DFT results

rutile SnO2 (P42/mnm), Zn on Sn's site next to interstitial H, charge 0, spin 1/2, about C1 symmetry, nucleus: Sn with 6 O at 2.01 to 2.07 Å, 4.72 Å from the atom with the most spin / DD-PBE0 on HSE06 geometries (remark: the isotropic part lacks core polarization) / isotropic ¹¹⁹Sn hyperfine coupling constant A_iso 13.1 MHz / anisotropic ¹¹⁹Sn hyperfine coupling constant b (A∥ = a + 2b) 0.32 MHz